DFT results

With r2SCAN, we obtain for η-Ni₂OTi₄ a colour CIELAB (L*) of 76, a colour CIELAB (a*) of -1, a colour CIELAB (b*) of -4 and a colour CIELAB (C*) of 4.
Calculations on the Sm-Rh-Zn compound SmRhZn in Pnma, no. 62 with r2SCAN yield a colour CIELAB (L*) of 79, a colour CIELAB (a*) of -1, a colour CIELAB (b*) of 0.00 and a colour CIELAB (C*) of 1.